First-principles data

Formula  Symmetry  Case  Theory  Remark  Result
trigonal FeMoPBi  P3m1, #156  +1.12% [0001]/[1$\bar{1}$00] shear strain  PBE  doubtful: it includes the strain energy of another functional's geometry  energy difference ΔE with respect to the unstrained lattice 0.622 meV/atom
trigonal HfW$_{2}$MoN$_{4}$  P$\bar{3}$m1, #164  biaxially strained by +2.4% in the (11$\bar{2}$0) plane, cell otherwise fixed  PET-MAD-S 1.6 (machine-learned potential)  -  energy difference ΔE with respect to the unstrained lattice 27.47 meV/atom; avg. in-plane stress (+ = tension) 17.12 GPa